First-principles data

When the reaction Ru(CH3)Cp(CO)2* → RuCp(CO)2* + CH3* on Ru(0001) precovered with 10.1 O per nm² (cell cross-section 1.59 nm^2) is calculated with rev-vdW-DF2, the Ru–C distance in the transition state, breaking bond is 3.06 Å, the TS imaginary mode frequency with a frozen slab (absolute value) is 40 cm^-1, the net Bader charge on the adsorbate in the activated complex is 0.60 e and the zero-point energy correction to the forward activation energy is -0.02 eV.